Calculated properties

DFT (r2SCAN) run on GaZr4P2Se4 [P2/m, no. 10] finished: enthalpy of formation = -1.41 eV atom⁻¹
DFT (r2SCAN) run on AgBiF4 [I41/amd], (111) surface finished: surface energy = 0.36 J/m²